DFT results

a-InGaZnO₄ at a low density of 5.24 g/cm³, Ga atom (neighbours O at 1.85, 1.88, 2.02 and 2.09 Å; H at 1.68 Å; nearest metal Zn at 3.13 Å; 1.68 Å from the defect) at an O vacancy holding one H (charge -1; as H on metal; the missing O was bonded to 1 In, 1 Ga and 1 Zn; nearest metals Zn at 1.5 Å, Ga at 1.9 Å, In at 2.2 Å, Zn at 2.7 Å and In at 3.1 Å) | HSE06 on r2SCAN geometries (remark: such values missed their lab check; a learned potential made the glass; metals trap two of the electrons, and in HSE06 such forms are almost never as stable as charge +1; the sign means little, as η is near 1) | quadrupole coupling C_Q of ⁷¹Ga -12.5 MHz | field-gradient asymmetry η 0.93
gaseous HfF(NMe2), name: (dimethylamido)fluorohafnium | ωB97M-V//ωB97X-D3(BJ) | Hf 6s share of the orbital emptied by vertical ionization 66 % | Hf 5d share of the orbital emptied by vertical ionization 25 % | share of the orbital emptied by vertical ionization that lies outside the free atoms' occupied shells 6 % | root-mean-square radius of the orbital emptied by vertical ionization 1.9 Å
hydroxylated (-111) surface of monoclinic HfO₂ with 2.3 terminal and 2.3 bridging OH groups per nm², surface O atom (bonded to 3 Hf, and to Ta of the adsorbate; 1.0 Å below the adsorbate-free surface's top heavy atom) beside the adsorbed product of the step O-H* + TaCl5 → O-TaCl4* + HCl, surface concentration Γ = 0.76 nm⁻² | HSE06 ΔSCF on r2SCAN+rVV10 geometries (remark: its lab check passed, but had no case like this; the product may have lower forms) | core-level O 1s binding energy (from the vacuum level of the adsorbate-free surface, calibrated to one measured line) 535.54 eV | core-level O 1s binding-energy shift (relative to the substrate's own line) 0.35 eV
gas-phase reaction TeH(OEt) → TeH + OEt | r2SCAN-D4//PBE0-D3(BJ) (remark: not checked against measurements; spin-orbit coupling is treated only roughly) | bond dissociation enthalpy at 298 K 182.0 kJ/mol
AuCu3-type YSn3 (Pm-3m), averaged over orientations, single crystal with fully diffuse surfaces | RPBE + a Boltzmann size-effect model (remark: not checked against measurements; its bulk resistivity comes from a calculation that missed its lab check; the phonons aren't converged) | square-wire resistivity at 295 K (5 nm wide) 44.6 μΩ cm | square-wire resistivity at 295 K (10 nm wide) 34.9 μΩ cm | square-wire resistivity at 295 K (20 nm wide) 30.3 μΩ cm | square-wire resistivity at 295 K (50 nm wide) 27.7 μΩ cm
SiMe3Cl adsorbed on hydroxylated monoclinic ZrO2(-111), with 4.5 bridging OH per nm², molecular adsorption, coverage 0.75 nm⁻² | r2SCAN+rVV10 (remark: at best metastable, as a reacted form is lower in r2SCAN+rVV10) | net Bader charge on the adsorbate 0.01 e | vacuum level shift on adsorption -0.55 eV
initially bare TiN(100), after replacing 11.2 N per nm² by 2 O each, 0.71 nm² cell | r2SCAN+rVV10 (remark: a rebuilt layer, which a real surface needn't reach; from a provisional projection) | mean ICOHP of the intact back bonds to N before the modification (surface Ti bonded to 1 O of the added atoms) -3.11 eV | mean ICOHP of the intact back bonds to N after the modification (surface Ti bonded to 1 O of the added atoms) -3.25 eV
a-In–Ga–Zn–O with cation ratio In:Ga:Zn = 1:3:2, O atom (bonded to 2 Ga and 1 Zn; 3.31 Å from the defect) at interstitial H (charge -1; as a hydroxyl; nearest metals Ga at 2.3 Å, Zn at 2.5 Å, Ga at 2.8 Å, Zn at 2.8 Å and Ga at 2.9 Å) | r2SCAN (remark: not checked against measurements; a learned potential made the glass; metals trap two of the electrons, and in HSE06 such forms are almost never as stable as charge +1; without the cell's charged background, about 0.2 eV higher per unit of positive charge; with the core hole its sign may differ) | initial-state O 1s binding-energy shift (relative to its element's mean in the defect-free film) 0.00 eV | initial-state O 1s binding-energy shift (relative to the same atom without the defect) -0.36 eV